| crystal | space group | functional | remark | crystallographic density Dx [g/cc] | measured |
|---|---|---|---|---|---|
| NbRb3Te3Se | R3m, rhombohedral | r²SCAN+rVV10 | elastically unstable | 4.18 | - |
| C16H10CoN12 | C2/m, monoclinic | r²SCAN+rVV10 | - | 1.64 | - |
| PuSb2 | Cmce, orthorhombic | r²SCAN+rVV10 | - | 9.71 | - |
| Ir4Ti3Mg | R-3m, rhombohedral | DFT-r2SCAN | elastically unstable | 13.1 | - |
| UH8C14O6 | C2/m | r²SCAN+rVV10 | elastically unstable | 2.63 | - |
| RhAgAsO6 | P-31c, trigonal | DFT-r2SCAN | - | 6.30 | - |
| AlNi14Mo | P4/mmm, tetragonal | DFT-r2SCAN | - | 9.00 | - |
| MoK3F6 | Fm-3m, cubic | r²SCAN+U | - | 2.96 | density 3.23 g/cm³ ((NH4)3FeF6 type) |